{"compound": "Cs₄SeSO₆", "space_group": "P3m1", "method": "HSE06 hybrid DFT", "mean electron mass [m_e]": 1.29}